First-principles data

Q: What does HSE06 on r2SCAN geometries give for an O atom (neighbours Zn at 1.94 Å (which has 4 O), In at 2.16 Å (6 O), In at 2.21 Å (4 O), In at 2.22 Å (5 O); 2.89 Å from the defect) at an O vacancy holding two H (charge +1; as H2; the missing O was bonded to 2 In and 2 Zn; nearest metals In at 2.1 Å, Zn at 2.3 Å, In at 2.6 Å, Zn at 3.0 Å and Ga at 3.4 Å) in amorphous In-Ga-Zn-O (In:Ga:Zn = 1:1:2) (remark: not checked against measurements; a learned potential made the glass; it may ionize in a larger cell; this form is never the stable one in HSE06)?
A: The isotropic component of the ¹⁷O hyperfine tensor is -101 MHz, the ¹⁷O hyperfine tensor eigenvalue closest to zero is -92.0 MHz, the intermediate-magnitude principal value of the ¹⁷O hyperfine tensor is -92.0 MHz and the largest-magnitude ¹⁷O A-tensor principal component is -119 MHz.

Q: What does PBE0-D3(BJ)//ωB97X-D3(BJ) give for the gas-phase dissociative electron attachment e⁻ + MoCl(NMe2) → Mo(NMe2) + Cl⁻ (remark: not checked against measurements)?
A: The 0 K thermochemical threshold energy is 1.04 eV.

Q: What does HSE06 on r2SCAN geometries give for a Ga atom (neighbours O at 1.84, 1.87, 1.88 and 1.88 Å; nearest metal Ga at 3.23 Å; 4.31 Å from the defect) at an O vacancy holding one H (charge 0; as H on metal; the missing O was bonded to 2 In and 2 Ga; nearest metals In at 1.7 Å, Zn at 1.8 Å, Ga at 2.2 Å, Ga at 3.2 Å and Ga at 3.6 Å) in amorphous In-Ga-Zn-O (In:Ga:Zn = 2:3:1) (remark: a learned potential made the glass; it may ionize in a larger cell; this form is never the stable one in HSE06)?
A: The local s spin magnetization inside the PAW sphere is 0.005 electrons, the p spin population ρ_p inside the atom's PAW sphere is 0.004 electrons and the d spin density integrated over the atom's PAW sphere is 0.001 electrons.

Task: estimate the HSE06 hybrid DFT result for the (V_Ga–Hf_In) defect complex in monoclinic InGaZnO4 in No. 10 (Ga and Zn ordered in rows, charge -1, spin 1/2, on the In site with 6 O at a mean 2.19 Å, about C1 symmetry, nucleus: O with 2 Zn at 1.96 Å and 1 Ga at 2.17 Å, with the most spin).
Answer: p contribution to the site's PAW-sphere spin magnetisation 0.699 electrons

Q: What does GGA-PBEsol give for the band of the antisymmetric Mo-O stretch of O bonded to Mo and Zr (2 modes per cell) at the reacting site after the step O-H* + MoO2Cl2 → O-MoO2Cl* + HCl on OH-terminated monoclinic ZrO2(-111) (4.5 bridging OH nm⁻²) (1.3 nm² cell) (remark: such values missed their lab check in r2SCAN+rVV10; the product may have lower forms)?
A: The intensity-weighted band center in the harmonic approximation is 807 cm^-1.

Task: estimate the B3LYP-D4/C-PCM result for the fifth transition state in the aqueous cleavage of the Si-N bond of Si(NH2)2(OH)-NHSiH3 (a cluster model of silicon nitride) by H2F3⁻ (3 further explicit waters, etchant at 1 mol/L, associative path; at this point: H transfer).
Answer: length of the Si–N bond to the leaving group 2.002 Å and imaginary frequency magnitude 959 cm^-1

Q: What does r2SCAN+rVV10 give for the etch step (*N)3Si(OH) + H2O(g) → (*N)2Si(OH)2 + *NH (H2O breaking the Si-N back bond, with a neighbouring group of the surface as the proton's relay) on a-Si3N4 surface at coverages of 4.3 nm⁻² for NH2 and 4.3 nm⁻² for NH (at the Si that starts bonded to O at 1.65, N at 1.74, N at 1.75 and N at 1.77 Å, whose 1.75 Å bond breaks, 1.16 nm² cell) (remark: its edge-sharing tetrahedra may be unusually reactive; one patch of a glass that a learned potential made; one site of one small amorphous model; the surface is metastable, as it has a lower form)?
A: The change Δp in the outward component of the cell's electric dipole moment from the starting surface to the final state with products adsorbed is -0.05 e Å.

Task: estimate the r2SCAN+rVV10 result for wurtzite GaN alloyed with Lu at 50% of the cation sites (stress-free, one quasi-random Ga24Lu24N48 cell) (remark: not checked against measurements).
Answer: stiffened longitudinal acoustic velocity along c 5.05 km/s

Task: estimate the a collision-limit estimate on PBE0-D3(BJ) result for the gas-phase reaction TaI3 → TaI2 + I (remark: not checked against measurements; a ground state's spin is unsure).
Answer: log10 of an upper bound on the high-pressure rate constant in s⁻¹ at 200 °C -19.7, log10 of an upper bound on the high-pressure rate constant in s⁻¹ at 300 °C -13.6 and log10 of an upper bound on the high-pressure rate constant in s⁻¹ at 400 °C -9.3

Task: estimate the ωB97M-V//r2SCAN+rVV10 result for SiH3(NMe2) adsorbed on diamond(100)-(2×1), with one H on each dimer atom (coverage 0.99 per nm², intact) (remark: not checked against measurements).
Answer: ΔE_ads (negative means binding) -0.49 eV

Q: What does rev-vdW-DF2//r2SCAN+rVV10 give for the reaction TaCl5 → TaCl4* + Cl* at a full inhibitor layer of aniline (bound by aniline → C6H6N* + ½ H2; 2.6 per nm²), less one molecule per cell, on Mo (110), bare (1.54 nm² cell) (remark: not checked against measurements)?
A: The E_TS relative to the separated reactants is -2.72 eV, the transition-state energy relative to the adsorbed state is 0.73 eV and the reaction energy with the products still adsorbed, referenced to the separated reactants is -2.98 eV.

Q: What does GGA-PBEsol give for a 3-atom W cluster on α-cristobalite SiO2(101) with 4.9 single silanols per nm² (lowest form found, unreacted with the surface) (remark: the same calculation in r2SCAN+rVV10 missed its lab check; rests on an intact structure that is metastable against reacting with the surface)?
A: The binding energy per atom relative to isolated adatoms (positive = bound) is 3.77 eV, the E_form per atom (vs. bulk metal) is 4.88 eV and the binding energy per atom relative to free atoms (positive = bound) is 4.26 eV.

Task: estimate the HISS + transition-state theory with r2SCAN prefactors result for vacant O site in amorphous In–Ga–Zn oxide (In:Ga:Zn = 1:4:1) (174-atom sample no. 4) (remark: a learned potential made the glass; not checked against measurements).
Answer: lg(D / cm² s⁻¹) at 100 °C for q = +2 -19.7, lg(D / cm² s⁻¹) at 200 °C for q = +2 -15.7, lg(D / cm² s⁻¹) at 300 °C for q = +2 -13.2 and lg(D / cm² s⁻¹) at 400 °C for q = +2 -11.4

Q: What does DD-RSH-CAM give for Ti_i in B-Ta2O5 (remark: a lower state may be missing; less sure for a partly filled d or f shell; this method missed its lab check)?
A: The (3+/4+) defect level above the top of the valence band is 3.83 eV and the (3+/4+) defect level below the bottom of the conduction band is 1.82 eV.

Q: What does r2SCAN+rVV10 give for an unsupported r-HfO2(111) film (R3, 5 cation layers) (indexed on a 5.1 × 5.1 × 5.1 Å cell, with 4 H2O taken up on each face per 44 Å² cell, faces named by its polarization as cut) (remark: not checked against measurements; the film left that phase as it relaxed, and what it became depends on the search)?
A: The mean cation–O bond length for 3-coordinate O on the positively polarized surface is 2.08 Å, the ⟨q_Bader⟩ of O_3c at the positive polar surface is -1.30 e, the mean cation–O bond length for 4-coordinate O on the positively polarized surface is 2.22 Å, the ⟨q_Bader⟩ of O_4c at the positive polar surface is -1.35 e, the ⟨d(M–OH)⟩ for OH bound to 1 cation on the P+ face is 2.06 Å and the mean Bader charge on OH bonded to 1 cation at the positive polar face is -0.68 e.

Task: estimate the LDA on r2SCAN+rVV10 geometries result for an unsupported (101) nanosheet comprising 6 cationic layers of t-HfO2 (P42/nmc) (indexed on a 3.6 × 3.6 × 5.2 Å cell, bare, doped with 2 Nd for Hf and 1 O vacancy per 45 Å² cell, dopants in the middle layers) (remark: not checked against measurements; includes the doped film's leaving its phase).
Answer: solution energy (taking up hexagonal Nd2O3 and giving off monoclinic HfO2) -0.566 eV per Nd and unsigned change in vacuum-level step relative to the undoped film 0.41 eV